Computed values

- O vacancy in an m-HfO$_2$(001) stack contacted on both sides by TiN(111) electrodes, within the monoclinic HfO$_2$ layer, d = 7.4 Å from the electrode's outermost plane, interface 1, 3 Hf neighbours, 6.3×10¹³ cm^-2: DFT-r2SCAN (remark: one site in one model; not checked against measurements) formation energy with the electron reservoir at the electrode Fermi level and O$_2$ molecules as the atomic reservoir 6.80 eV, scavenging energy to move this site's O into the electrode (negative if favourable), on an inner site of the electrode's N, which is pushed towards the interface or into it 6.72 eV, oxygen scavenging energy of this site, with the O filling an existing N vacancy of the electrode (negative = favorable) 1.96 eV, O transfer energy from this site to the nearer interface (negative = favourable) 1.45 eV